Computed values

α-Al2O3 in R-3c, Ni on Al's site, charge 0, spin 1/2, about C1 symmetry, nucleus: Ni with 6 O at 1.87 to 2.01 Å, part of the defect and with the most spin | PBEsol on HSE06 geometries (remark: not checked against measurements) | nuclear quadrupole coupling constant e²qQ/h of ⁶¹Ni: 51.1 MHz
gaseous Si(iPr)3, name: triisopropylsilicon | binary-encounter-Bethe (BEB) theory on G0W0 levels//ωB97X-D3(BJ) (remark: not checked against measurements) | total electron-impact ionization cross section at 8 eV: 0.144 Å² | total electron-impact ionization cross section at 10 eV: 0.610 Å² | total electron-impact ionization cross section at 12 eV: 1.53 Å² | total electron-impact ionization cross section at 15 eV: 4.83 Å² | total electron-impact ionization cross section at 20 eV: 12.1 Å² | total electron-impact ionization cross section at 30 eV: 22.4 Å²
zincblende AlAs in F4̄3m, complex formed by H in an interstitial position and a vacancy on the Al sublattice (Hᵢ–V_Al), charge -2, C3v symmetry, local vibrational mode: the 2nd highest of 2, a bend or wag of H across its bond to As, 2-fold degenerate | r²SCAN | mode kinetic energy fraction on the defect H: 0.90
hydroxylated m-ZrO₂(1̄11) at a bridging OH coverage of 4.5 nm⁻², Cl atom (bonded to Si; accepting an H bond from O) of intact adsorbed Si2Cl6, surface concentration Γ = 0.75 nm⁻² | r2SCAN ΔSCF on r2SCAN+rVV10 geometries (remark: not checked against measurements; partly dissociated, with a bond stretched by over 18%; a bond of the surface opens) | Cl 2p3/2 XPS chemical shift referenced to the Cl atom bonded to Si in the free Si₂Cl₆ molecule: -3.46 eV | Cl 2p3/2 BE shift, initial-state part (reference: Cl bonded to Si in gas-phase Si₂Cl₆): -1.99 eV | Cl 2p3/2 core-level shift minus its initial-state part, relative to Cl bonded to Si in gas-phase Si₂Cl₆: -1.47 eV
amorphous In-Zn oxide (In:Zn = 1:5), Zn atom (neighbours O at 1.97, 1.98 and 2.00 Å; nearest metal Zn at 2.81 Å; 1.9 Å from the defect) at an O vacancy with one H 2.0 Å away (charge 0; as H on metal; the missing O was bonded to 4 Zn; the metals nearest to the vacant site are Zn at 1.9 Å, Zn at 1.9 Å, Zn at 2.3 Å, Zn at 2.4 Å and Zn at 3.4 Å) | r²SCAN (remark: a learned potential made the glass; it may ionize in a larger cell; this form is never the stable one in HSE06) | s contribution to the local spin moment in the PAW sphere: 0.046 electrons | α minus β p-electron population in the atom's PAW sphere: 0.042 electrons | d-projected spin population within the atomic PAW sphere: 0.004 electrons
the intermediate in the aqueous cleavage of the Si-N bond of Si(OH)3-NHSi(OH)3 (a cluster model of silicon nitride) by HF with HCl, 3 further explicit waters, etchant at 1 mol/L, its parts already together, associative path; at this point: adduct | B3LYP-D4/C-PCM | r(Si–N_leaving): 1.971 Å | new-bond length d(Si–F): 1.704 Å | bond angle between the newly attached and departing groups: 180 deg
Al3 Hf1 in I4/mmm, self-supporting film (orientation (112), thickness 0.7 nm), D0₂₂ structure, 3 atomic layers, 300 K, current along [111̄] | PBEsol + non-self-consistent spin-orbit coupling on rescaled r2SCAN geometries (remark: not checked against measurements) | width-normalized ballistic conductance: 3.87 G₀/nm | ballistic electrical conductance divided by cross-section area: 0.426 ×10¹⁵ S/m² | ballistic G/A as a fraction of the bulk value: 0.888 | CRTA conductivity divided by the bulk value at identical τ: 0.441
beta-Ga₂O₃ in C2/m, complex formed by O-site C and O-site C (C_O–C_O), charge +1, at a 3-fold site of O, Ci symmetry, local vibrational mode: the only one, mainly a stretch of C-C | HSE06 at r2SCAN's lattice (remark: its lab check passed, but had no case like this) | harmonic wavenumber: 1695 1/cm
amorphous In-Zn oxide (In:Zn = 1:3), O atom (bonded to 2 In and 2 Zn at 1.98 to 2.12 Å), defect-free, quenched sample 5 | r2SCAN with semicore states (remark: such values missed their lab check; a learned potential made the glass) | ¹⁷O QCC (C_Q): -2.15 MHz
HCOO(ads) on C₆H₆-precovered Mo(321) with a C₆H₆ areal density of 1.2 × 10^14 cm⁻², 1.67 nm² of surface per periodic cell | rev-vdW-DF2 | shortest adsorbate-to-substrate O–Mo bond distance: 2.11 Å | d(O–C) in the adsorbate: 1.27 Å | d(C–H) in the adsorbate: 1.10 Å
zinc-blende SiGe in F-43m, Cd on Si's site, an ordered alloy, charge -1, spin 1/2, about Cs symmetry, nucleus: Ge with 4 Si at 2.39 to 2.40 Å, 3.79 Å from the atom with the most spin | PBEsol on HSE06 geometries (remark: sensitive to the k-mesh) | site spin magnetisation (Voronoi-cell integration): 0.025 electrons
rhombohedral LaAlO₃, Al-site Hf (Hf_Al) | r2SCAN with HSE06 band edges (remark: a further charge may be stable; this method missed its lab check) | highest stable charge state: 1 e | q_min (lowest stable charge state): 0.00 e
the gas-phase dissociative ionization e⁻ + W(CO)4(NMe3) → W(CO)3(NMe3) + CO⁺ + 2 e⁻ | PBE0-D3(BJ)//ωB97X-D3(BJ) (remark: not checked against measurements) | minimum energy thermochemically required for the reaction at 0 K: 15.90 eV
bare silicon (001) surface with a 2×1 reconstruction, band of the antisymmetric Ge-H stretch of GeH2 bonded to two Ge (mixed with the antisymmetric Ge-H stretch of GeH2 bonded to Ge; one mode per cell) at the reacting site after the step Ge2H6(g) → Ge2H5* + H* (at the two atoms of one dimer (bare Si and bare Ge)), cell covering 2.4 square nanometres | PBEsol (remark: not checked against measurements; the product may have lower forms) | infrared intensity per cell for polarization perpendicular to the surface: 21 km/mol
Cr at the Σ3 (111)[1-10] symmetric tilt grain boundary in fcc Cu, one solute atom per 0.66 nm² | RPBE (remark: only its sign in r2SCAN was checked against measurements) | Rice-Wang change in work of separation per solute atom, solute at its most stable site on either fracture surface (negative if embrittling): 0.05 eV
amorphous In-Ga-Zn oxide (In:Ga:Zn = 3:1:1), O atom (neighbours Ga at 1.87 Å (which has 4 O), In at 2.09 Å (5 O), In at 2.16 Å (5 O)), defect-free, quenched sample 6, 1 eV broadening, energy scale calibrated to ZnO's measured peak | r2SCAN with a full core hole (remark: such values missed their lab check; a learned potential made the glass) | O K-edge absorption onset at a cross section of 0.25 Mb: 531.90 eV | spectral centroid Ec of the oxygen K-edge absorption in the range 528 to 548 eV: 538.58 eV | O K-edge XANES peak energy (peak 1 of 4): 533.7 eV | position of the 2nd of 4 oxygen K-edge absorption peaks: 536.1 eV | energy of the 3rd of 4 peaks in the O K-edge XAS spectrum: 542.1 eV | O K-edge XAS peak position (4th of 4 peaks): 545.4 eV